Calculated properties

MoCl₅ on an initially clean (111) surface of Cu₂O, undissociated, 0.81 molecules/nm² by HSE06-D3//r²SCAN+rVV10 (remark: not checked against measurements; partly dissociated, with a bond stretched by over 18%; the gap nearly closes, so it's sensitive to the cell and method; distant slab atoms move, so it may depend on the cell's size; the surface is metastable, as it has a lower form; at best metastable, as a reacted form is lower in r2SCAN+rVV10) -> adsorption energy, defined as E(adsorbate/surface) − E(surface) − E(free adsorbate) -4.94 eV
isolated neutral B–Kr atom pair, most stable electronic state found, E = 0 for the dissociated atoms by scalar-relativistic LDA (remark: not checked against measurements) -> interaction energy at a separation of 0.125 Å 8565.8 eV, interaction energy at a separation of 0.15 Å 6179.9 eV, interaction energy at a separation of 0.2 Å 3546.8 eV, interaction energy at a separation of 0.25 Å 2262.4 eV, interaction energy at a separation of 0.3 Å 1555.3 eV, interaction energy at a separation of 0.35 Å 1099.3 eV
bare wurtzite ZnO(10-10), ordered monolayer of the phosphonic acid C7H9O3P (R-PO(OH)2 → RPO3H* + H*, R = benzyl, H* on a surface anion), surface density 3.98 molecules per nm², 2 in each cell by r²SCAN+rVV10 on rev-vdW-DF2 geometries (remark: not checked against measurements; protons moved, so the layer isn't quite the equation's product) -> ΔE_rxn per molecule (vs uncoated surface + gas, negative if favourable) -3.57 eV
Al₃O₃N with an amorphous structure, reaction Al-O + H2O → Al-OH + H-O of one molecule with one Al-O bond, one bond picked for low TS energy, r = 1.74 Å, attacked Al coordination: 3 O + 1 N, leaving O coordination: 3 Al (117°, 126° to the bond) by transition-state theory on r²SCAN+rVV10 (remark: not checked against measurements; a learned potential made the glass; other bonds change too; includes the molecule's move from another atom, where it may react more easily; the attacked bond doesn't fully break; no tunnelling or back reaction) -> log10 of the attempt frequency in s⁻¹ at 25 °C, including the zero-point energy factor 14.4, log10 of the attempt frequency in s⁻¹ at 400 °C, including the zero-point energy factor 13.8, log10 of the attempt frequency in s⁻¹ at 900 °C, including the zero-point energy factor 13.8
N on O's site in amorphous In-Zn oxide (In:Zn = 1:2), at an O site originally bonded to Zn at 1.95 Å, Zn at 2.03 Å, In at 2.12 Å, In at 2.51 Å by DD-PBE0 (remark: a learned potential made the glass; not checked against measurements, and a related check on crystals missed; a single hole may be bound too weakly; one site in one model) -> trap depth Ec − Et (0/-) 0.70 eV, trap level Et − Ev (0/-) 2.21 eV
gaseous Si(vinyl), name: vinylsilicon by ωB97M-V//ωB97X-D3(BJ) -> ground-state multiplicity 2
isolated neutral Mn–Y atom pair, lowest-lying state found, unrestricted orbitals by scalar-relativistic Hartree-Fock (remark: unlike r2SCAN's) -> excess of α over β electrons at an interatomic distance of 1.4 Å 2, excess of α over β electrons at an interatomic distance of 1.6 Å 4, excess of α over β electrons at an interatomic distance of 1.8 Å 4, excess of α over β electrons at an interatomic distance of 2 Å 4, excess of α over β electrons at an interatomic distance of 2.2 Å 4
substrate-free HfO₂ film with a thickness of 6 cation layers, cut parallel to the (100) plane of the polar Pca21 crystal, polar axis c, 1×2 cell, bare, doped with 1 La for Hf and 1 interstitial H per 51 Å² cell, dopants in the second cation layer by PBEsol on r²SCAN+rVV10 geometries (remark: not checked against measurements; includes a lasting rearrangement of the host; includes a move of the H to the surface) -> E_sol (from H₂O and hexagonal La₂O₃, releasing m-HfO₂) 0.131 eV per La, change in vacuum-level offset upon doping (face nearer the dopants minus far face) -0.82 eV
amorphous 5:1:3 indium-gallium-zinc oxide, O atom (bonded to 3 In and 1 Zn; 3.60 Å from the defect) at interstitial H (charge -1; as a hydroxyl; nearest metals Zn at 2.6 Å, In at 2.6 Å, Zn at 3.0 Å, In at 3.0 Å and In at 3.2 Å) by LAK on r²SCAN geometries (remark: such values missed their lab check; a learned potential made the glass; it may ionize in a larger cell; metals trap two of the electrons, and in HSE06 such forms are almost never as stable as charge +1; includes a lasting rearrangement of the glass) -> ¹⁷O quadrupolar coupling constant C_Q 2.39 MHz
aluminum at the coincidence-lattice interface of copper (111) with the titanium-terminated (111) face of TiN, interfacial solute density of one atom per 0.66 nm², 4:3 surface cells in coincidence at 30°, TiN side strained by -2.4% and -2.4% by DFT (r2SCAN) (remark: not checked against measurements; an idealized interface, with no sites tried inside the TiN; the conductor would break within itself first) -> surface segregation energy E_seg^surf relative to substitution in bulk Cu, solute on the TiN fracture surface (negative if bound) 0.80 eV
second transition state in the aqueous oxidation of the Ga-N bond of Ga(OH)2(H2O)-NH2 (a cluster model of GaN) by H2O2, 3 further explicit waters, etchant at 1 mol/L, multistep oxidation; at this point: N-O forms, Ga-N breaks, O-O breaks and H transfer by B3LYP-D4/C-PCM -> Ga-N bond distance (bond to the leaving group) 2.717 Å, magnitude of the imaginary vibrational frequency 482 cm-1
reaction Rh(C2H4)2(Cp)* + O* → Rh(cyclo[CCHCHCHCH])(C2H4)2* + OH* on Rh(111) precovered with 10.2 O per nm², supercell area of 1.57 nm² by r²SCAN+rVV10//rev-vdW-DF2 (remark: the same calculation in rev-vdW-DF2 missed its lab check on clean surfaces' barriers; the slab's lower magnetic state isn't used; it binds differently on the clean surface; the clean surface's cell may differ in width) -> ETS(covered) − ETS(clean), both relative to the gas phase 1.11 eV